Computed values

Calculations on an O vacancy (charge +1; spin moment 1 μB; 4.5 Å into the orthorhombic Hf0.5Zr0.5O2 from the interface; nearest its centre are Zr at 2.2 Å, Hf at 2.2 Å and Hf at 2.4 Å) in a stack of interface model of orthorhombic Hf0.5Zr0.5O2(100) on a-SiO2 with PBEsol on HSE06 geometries (remark: atoms' shifts narrowly missed their lab check; one small model of the interface; the alloy is an ordered stand-in) yield an initial-state ΔBE(O 1s) due to the defect (single atom, lower ΔBE of 2 site types 2.8 Å from defect center) of 0.18 eV, a defect-induced O 1s core-level binding energy shift (initial-state approximation, single atom at 2.8 Å from the defect centre, higher-valued of 2 groups there) of 0.27 eV, a defect-induced initial-state O 1s core-level shift for one atom 3.0 Å from the defect center of 0.15 eV, a defect-induced initial-state Zr 3d core-level shift for one atom 3.2 Å from the defect center of 0.08 eV, a defect-induced initial-state O 1s core-level shift for one atom 3.2 Å from the defect center of 0.19 eV and a defect-induced O 1s core-level binding energy shift (initial-state approximation, mean of 2 atoms at 3.4 Å from the defect centre) of 0.15 eV.